Al6Fe2HfOsTi2 in Cm, no. 8 by DFT-PBEsol → cell volume per atom 14.0 Å³ per atom
Cs2I2Na2O in I4/mmm, no. 139 by DFT-PBEsol → cell volume per atom 34.0 Å³ per atom
PbSSeSn in R3m, no. 160 by vdW-DF2 → cell volume per atom 30.9 Å³ per atom
GePb2C2Sn in I-4m2 by HISS → cell volume per atom 21.5 Å³ per atom
BiGaMg2O6 in R3, no. 146, -4.5% biaxial strain in the (10-10) plane by mBEEF → cell volume per atom 10.4 Å³ per atom
HfZrS2Te2 in P-3m1, +1.5% biaxial strain in the (0001) plane by r²SCAN+rVV10 → cell volume per atom 27.0 Å³ per atom
KVOBr3Cl in P1, +0.75% biaxial strain in the (001) plane by DFT-r2SCAN → cell volume per atom 27.3 Å³ per atom
ordered RbAl0.75Ga0.25Si0.5Ge0.5 in Imm2, no. 44 by DFT-r2SCAN (remark: doubtful: two programs disagree under PBEsol) → cell volume per atom 30.5 Å³ per atom
ordered CuAlSe0.5S0.5Te in C2, no. 5 by DFT-r2SCAN → cell volume per atom 23.5 Å³ per atom
AgAl6 in C2/m by DFT-r2SCAN → cell volume per atom 16.2 Å³ per atom
Ag2NaSe2Tl in P-3m1, no. 164 by DFT-HSE06 → cell volume per atom 25.0 Å³ per atom
AgAl3Si2Zr3 in P-62m, no. 189 by DFT (LDA) → cell volume per atom 16.7 Å³ per atom
LiSTl in P4/nmm, no. 129 by DFT (LDA) → cell volume per atom 19.9 Å³ per atom
InSn2Ti6 in P-62m, no. 189 by AM05 → cell volume per atom 18.5 Å³ per atom
GaIn2Zr in I4/mmm, no. 139 by DFT-r2SCAN → cell volume per atom 20.6 Å³ per atom
Br6CaCsLa in P312, no. 149 by DFT-r2SCAN → cell volume per atom 44.1 Å³ per atom